At the r2SCAN+rVV10 level, Mg$_3$NTe$_2$ (No. 166) shows an atomic volume of 24 Å³ per atom.